DFT results

LaZnCd (space group P6_3/mmc, No. 194); HISS (remark: doubtful: the cell and its end members may not have kept one structure); alloy formation enthalpy from the P6/mmm parent compounds LaCd2 and LaZn2 19.64 meV per atom
ordered LaZn0.5Cd1.5 (space group P-6m2, No. 187); rSCAN (remark: doubtful: it includes the strain energy of another functional's geometry); alloy formation enthalpy from the P6/mmm parent compounds LaCd2 and LaZn2 22.19 meV per atom